Computed values

Within SCAN, Zr₄CoNiPt₂ in Pm (remark: doubtful: it includes the strain energy of another functional's geometry) is found to have a heat of formation of -0.9 eV atom⁻¹.
Bi on the Se site (site 1 of 4) in HfSeTe in P3m1 (substitution level 1/16) was studied in HSE12s, where its N(E) within ~0.4 eV of EF equals 0.157 states/eV per atom.
A (001) slab of CaPdAs₂ in Cmcm (6.9 Å thin film) was studied in r2SCAN, where its average nearest-neighbor distance ⟨dNN⟩ equals 2.606 Å, its film thickness (nucleus to nucleus) equals 5.013 Å and its shortest interatomic contact equals 2.403 Å.
A sheet of ScSeCl in Pmmn (1L) was studied in LDA, where its electron affinity (EA) equals 4.7 eV.
Within SCAN+rVV10, H substituting for O in IrO2 in Pa-3 (3.12% H) is found to have a N(E) within ~0.4 eV of EF of 0.580 states/eV per atom.
Within r2SCAN+rVV10, Bi on the Sn site in Ag₂SnTiS₄ in Pmn2₁ (substitution level 1/4) is found to have a theoretical largest Eg near the Fermi energy of 0.799 eV and a theoretical E_LUMO − E_HOMO of 0.000 eV.
Within PBEsol, the (11-20) surface of IrRhCoNi in R3m (6.6 Å film) is found to have an average nearest-neighbor distance ⟨dNN⟩ of 2.433 Å, a film thickness (nucleus to nucleus) of 5.136 Å and a shortest interatomic contact of 2.334 Å.
A neutral O-site vacancy in Ba₂IrO₄ in P4/mmm (28-atom host supercell) was studied in r2SCAN (remark: not the ground state; doubtful), where its theoretical E_LUMO − E_HOMO equals 0.212 eV.
Al on the Sn site in Ag₂InSnTe₄ in I-42m (substitution level 1/4) was studied in PBEsol, where its substitutional energy equals -0.9 eV.
Bi₃InSe₆ in Cmc2₁ was studied in SCAN+rVV10 (remark: doubtful: it includes the strain energy of another functional's geometry), where its heat of formation equals -0.3 eV atom⁻¹.
Mg on the In site (5-fold site) in CaAg₂In₂ in Fmmm (substitution level 1/12) was studied in PET-MAD-S 1.6 (machine-learned potential), where its substitutional energy equals 0.4 eV.
Within SevenNet-l3i5 (machine-learned potential), a (11-20) slab of ScTlGeBr₆ in P312 (10.5 Å thin film) is found to have a γ_surf of 0.1 J m⁻².